Y$_{4}$Se$_{3}$S$_{2}$ (space group No. 12)
functional: r2SCAN meta-GGA
shear modulus G: 36 GPa
Young's modulus of elasticity: 90 GPa

AgCdAsO4 (space group Fdd2)
functional: r2SCAN meta-GGA
shear modulus G: 25 GPa
Young's modulus of elasticity: 70 GPa